Computed values

triclinic Sc2S3 [P-1] by r2SCAN meta-GGA → formation energy from the elements -2.16 eV atom⁻¹ [expt.: Sc2S3 (Fddd): formation enthalpy -1171.5 kJ/mol (298 K)]
orthorhombic Sn2GeO6 [Pbcn] by r2SCAN+rVV10 → formation energy from the elements -1.89 eV atom⁻¹